Computed values

Sb-doped a-Mo₀.₃₃Si₀.₆₇/Si contact (sample 2, dopant on Si site 4 in plane 3, with 4 Si neighbors) by DFT-r2SCAN => excess volume introduced by the dopant 8.64 Å^3, residual energy after dopant removal 0.022 eV, magnitude of the residual volume change after removing the dopant 0.79 Å^3
insertion of Al(NH₂) into the H₃CH₂Si–NH₂ bond by CCSD(T) at the basis limit => binding energy E_b of the complex 28.78 kJ/mol, insertion activation energy ΔE‡ 52.36 kJ/mol, reaction energy ΔE -124.02 kJ/mol
O₂ on the bare Os(0001) surface by HSE06 (VASP) => O₂ dissociation barrier height 0.10 eV, reaction energy for dissociative O₂ adsorption -4.60 eV, initial work function before O₂ adsorbs 5.30 eV
CF₂ release from F₃Si-CF₃ by CCSD(T) at the basis limit => reaction barrier height ΔE‡ 1.202 eV, energy of reaction 0.389 eV
oxygen on Pd_ML/Rh/Ru(0001) by HSE06 (VASP, free layers: 2, layers: 4) => O adsorption energy at 1/4 ML coverage -0.48 eV, change in surface work function upon adsorption of 1/4 ML 1.04 eV
Se-doped a-Ti₀.₅₀Si₀.₅₀/Si contact (sample 20, dopant on Si site 1 in plane 1, with 4 Si neighbors) by r2SCAN (VASP, unrelaxed) => bulk-to-site segregation energy -0.86 eV, n-SBH change -0.460 eV
S-doped W Σ5(310) GB (tight-site substitution) by r2SCAN (VASP, on a learned potential's structure, cutoff ev: 450, mesh ang: 32, semicore: True) => grain boundary segregation energy per defect -3.20 eV, grain-boundary energy γ_GB -0.83 J m⁻²
a (10-14) grain boundary in Ru with O in hole 1 and O for its tight atom by r2SCAN (CP2K, on a learned potential's structure, mesh ang: 28, transmission mesh ang: 130) => RA product 0.781 fΩ m²
oxygen on Al_ML/Os/Pd(111) by RPA (VASP, free layers: 2, k points: 12, layers: 4) => differential O chemisorption energy (1/2 → 1 ML) -5.26 eV
Al-doped a-Ti₀.₅₀Si₀.₅₀/Si contact (wide-cell sample 3, dopant on Si site 3 in plane 5, with 4 Si neighbors) by r2SCAN (VASP, unrelaxed, k points: 3) => bulk-to-site segregation energy -0.69 eV, n-SBH change 0.417 eV
Ga for Si in plane 2 (site 1, with 1 Ge and 3 Si as neighbours) at a contact of amorphous Ti0.62(Si,Ge)0.38 on Si0.5Ge0.5, sample 3 by HSE06 + SOC => bulk-to-site segregation energy -0.51 eV, n-SBH change 0.104 eV
P for Si in plane 4 (site 1, with 4 Si as neighbours) at a contact of amorphous Co0.50Si0.50 on Si, sample 1 by HSE06 + SOC => bulk-to-site segregation energy -0.83 eV, n-SBH change -0.660 eV
Ga substituting for Si in atomic layer 1 of the interface between amorphous Co₀.₅₀Si₀.₅₀ and Si (site 2, coordinated by 3 Co and 4 Si, sample 1) by r2SCAN (VASP, relaxed) => bulk-to-site segregation energy -0.62 eV, n-SBH change 0.01 eV, excess volume introduced by the dopant 1.02 Å^3
Si hop via Si1+–O–Si4+ at the (110) Si/SiO₂ interface (model A, strain ε = -0.1%, across 8, θ_Si–O–Si = 135°) by HSE06 (CP2K, on a learned potential's structure) => formation energy (reference: atom in c-Si) 2.74 eV, energy barrier for the hop 1.91 eV
P-doped a-Ti₀.₅₀Si₀.₅₀/Si contact (sample 14, dopant on Si site 1 in plane 4, with 4 Si neighbors) by HSE06 + SOC => bulk-to-site segregation energy -0.41 eV, n-SBH change -0.545 eV
oxygen on the Ir(111)-supported Rh monolayer following 100 L O₂ exposure at 600 K by the mean of r2SCAN and BEEF-vdW => ΔE_ads for the last O atoms to adsorb -1.04 eV, ⟨E_ads(O)⟩ -1.68 eV
Σ13(320) tungsten grain boundary containing one vacancy at the spacious site and another at the compressed site by r2SCAN (our DFT code, on a learned potential's structure, grain ang: 14, mesh ang: 32, relaxed ang: 10) => grain boundary segregation energy per defect -1.93 eV, grain-boundary energy γ_GB 3.918 J m⁻²
Si⁰→Si³⁺→O hop of phosphorus in model C of the Si(110)/SiO₂ interface (entry 40: Si-Si distance 2.34 Å, Si-O-Si angle 140°) by HSE06 (CP2K, on relaxed structures, arrangements: 3, test path: True) => energy barrier for the hop 1.50 eV
Σ5(310) grain boundary in Mo with S at interstitial site 1 and O at interstitial site 2 by LDA (VASP, on a learned potential's structure) => grain boundary segregation energy per defect -2.14 eV
B-doped a-Co₀.₅₀Si₀.₅₀/Si contact (sample 3, dopant on Si site 1 in plane 3, with 4 Si neighbors) by HSE06 + SOC => bulk-to-site segregation energy -0.45 eV, n-SBH change 0.620 eV
B-doped a-Ti₀.₅₀Si₀.₅₀/Si contact (sample 5, dopant on Si site 1 in plane 3, with 4 Si neighbors) by HSE06 (our DFT code, unrelaxed) => bulk-to-site segregation energy -1.26 eV, n-SBH change 0.472 eV
Ca hopping along O-Si⁴⁺-O in amorphous SiO2, model A (around 125: Si-O-Si 156° and 133°) at +2.0% strain by r2SCAN (CP2K, on a learned potential's structure) => formation energy (reference: atom in c-Si) -1.67 eV
oxygen on Ru(0001), after 3 L of O2 at 350 K by kinetic Monte Carlo on the mean of r2SCAN and BEEF-vdW => oxygen surface coverage 0.28 ML
Al replacing Si in atomic layer 3 of the interface between amorphous Ti₀.₅₀(Si,Ge)0.50 and Si₀.₅Ge₀.₅ (site 1, coordinated to 1 Ge and 3 Si, wide sample 3) by r2SCAN (VASP, unrelaxed, k points: 3) => bulk-to-site segregation energy -0.12 eV, n-SBH change 0.177 eV
In substituting for Si in atomic layer 2 of the interface between amorphous Co₀.₅₀Si₀.₅₀ and Si (site 4, coordinated by 2 Co and 3 Si, sample 1) by HSE06 + SOC => bulk-to-site segregation energy -1.26 eV, n-SBH change -0.120 eV
W Σ13(134) GB with interstitial H at site 2 by r2SCAN (VASP, on a learned potential's structure, cutoff ev: 450, mesh ang: 32, semicore: True) => grain boundary segregation energy per defect -0.97 eV, grain-boundary energy γ_GB 1.94 J m⁻²
Cu Σ11(113) grain boundary with O at interstitial site 1 by DFT-r2SCAN => grain boundary segregation energy per defect -0.63 eV, excess free volume 0.600 Å
As in a void of the film (site 1, with 1 Ti, 3 Ge and 4 Si as neighbours) at a contact of amorphous Ti0.50(Si,Ge)0.50 on Si0.5Ge0.5, sample 14 by HSE06 (VASP, unrelaxed, k points: 2) => bulk-to-site segregation energy 3.79 eV, n-SBH change 0.077 eV
Cu Σ17(410) GB with C substituting for Cu at the small-volume site by LDA (CP2K, on a learned potential's structure, mesh ang: 28, transmission mesh ang: 130) => RA product 0.498 fΩ m²
Σ3 (112) twin boundary in tungsten with silicon replacing the host atom at the spacious site by r2SCAN (VASP, on a learned potential's structure, cutoff ev: 450, mesh ang: 32, semicore: True) => grain boundary segregation energy per defect -0.2 eV
Σ13(510) Mo grain boundary with O substituted at the tight site by DFT-r2SCAN => grain boundary segregation energy per defect -1.62 eV, grain-boundary energy γ_GB 0.93 J m⁻², excess free volume 0.640 Å
oxygen on the Au(111)-supported Pd monolayer following 100 L O₂ exposure at 300 K by r2SCAN (VASP) => ΔE_ads for the last O atoms to adsorb -1.45 eV, ⟨E_ads(O)⟩ -1.53 eV